DFT results

r²SCAN gives LiCdInO3 [Imm2] a formation energy of -1.7 eV per atom.